We ran LAK on r2SCAN geometries on an O atom (bonded to 3 In and 1 Zn; 3.66 Å from the defect) at an O vacancy holding two H (charge +2; as one H on metal and a hydroxyl; the missing O was bonded to 1 In, 1 Ga and 1 Zn; nearest metals Ga at 1.8 Å, In at 2.1 Å, Zn at 2.6 Å, Ga at 3.1 Å and Zn at 3.8 Å) in a-InGaZnO4 at a low density of 4.75 g/cm³ (remark: such values missed their lab check; a learned potential made the glass; the sign means little, as η is near 1) and found that its ¹⁷O C_Q is 2.44 MHz.